First-principles data

- HfZrAsP (P-3m1), Ta substituting for Hf, 1 in 8: DFT-PBEsol substitution energy 1.33 eV
- TaMoN (P4/nmm, no. 129), Cd_Ta, 1 in 8: DFT-HSE06 substitution energy 3.93 eV
- Ba3Pt7Ga2 (C2/m), Au substituting for Pt (6-fold site), 1 in 21: SevenNet-l3i5 (machine-learned potential) substitution energy 0.12 eV
- Mg2CdZn3S6 (Cm), Br substituting for S (next to 2 Cd and 2 Zn), 1 in 12: r2SCAN+D3(BJ) substitution energy 1.90 eV
- 4H-SnS₂ (P6₃mc, no. 186), Rh_Sn, 1 in 8: MACE-MPA-0 (machine-learned potential) (remark: doubtful: it includes the strain energy of another functional's geometry) substitution energy 0.32 eV
- beta-K2SO4-type Ba₂SiO₄, Mg_Ba (20-fold site), 1 in 8: DFT (LDA) (remark: doubtful: it includes the strain energy of another functional's geometry) substitution energy 2.68 eV
- InGa₃P₂As₂ (Amm2, no. 38), Sn_As, 1 in 8: PBEsol+D3 (remark: doubtful: it includes the strain energy of another functional's geometry) substitution energy 1.48 eV
- FePt₃ (P4/mmm, no. 123), Cr_Fe, 1 in 8: PET-OMat-S (machine-learned potential) substitution energy -0.09 eV
- Pt₂Al₃ (P3̄m1, no. 164), In_Al (6-fold site), 1 in 27: DFT (LDA) (remark: doubtful: it includes the strain energy of another functional's geometry) substitution energy 1.42 eV
- cubic Hf₃N₄, Cr_Hf, 1 in 12: DFT-PBEsol substitution energy 4.53 eV
- L12 TiAl3 (Pm-3m), Pd substituting for Ti, 1 in 8: DFT (LDA) (remark: doubtful: it includes the strain energy of another functional's geometry) substitution energy 0.40 eV
- Y2H2ClI3 (P3m1), Se substituting for Cl, 1 in 4: rVV10 substitution energy 2.87 eV
- CoIn₈ (P31m, no. 157), Pb_In (next to 9 In), 1 in 24: MACE-MPA-0 (machine-learned potential) substitution energy 0.12 eV
- Ge₃Si₃N₈ (R3, no. 146), Bi_Ge, 1 in 6: MACE-MPA-0+D3(BJ) (machine-learned potential) substitution energy 3.38 eV
- YBiO₃ (C2/c, no. 15), Pb_Bi, 1 in 8: PET-OMat-S (machine-learned potential) substitution energy 0.76 eV
- HfAuIn (P6̄m2, no. 187), Ag_Au, 1 in 12: DFT-PBEsol substitution energy 0.60 eV